Calculated properties

Zr2TaS6, neutral Ta-on-Zr antisite in a sheet, 27-atom cell; hybrid DFT (HSE06) (remark: doubtful: the cells may differ in a second way, such as a distortion that only some of them made, so their differences needn't come from the stated change); near-Fermi-level density of states (DOS, window half-width ≈ 0.4 eV) 0.133 states/eV per atom
FeAl3Si2 in I4cm, Co substituting for Fe, 1 in 4; optB88-vdW; near-Fermi-level density of states (DOS, window half-width ≈ 0.4 eV) 0.242 states/eV per atom
yttrium hexaboride in Pm-3m, niobium-for-yttrium substitution, substitution level 1/8; hybrid DFT (HSE06); near-Fermi-level density of states (DOS, window half-width ≈ 0.4 eV) 0.115 states/eV per atom
Co2 Ge2 Zr1 in Fmmm; DFT-PBEsol; near-Fermi-level density of states (DOS, window half-width ≈ 0.4 eV) 0.703 states/eV per atom; Hill-averaged shear modulus G_H 87.77 GPa; polycrystalline Young's modulus (Hill) 226.3 GPa; polycrystalline Poisson's ratio ν (Hill average) 0.289; polycrystalline longitudinal elastic wave velocity v_l 5.973 km s⁻¹; polycrystalline shear wave velocity 3.251 km s⁻¹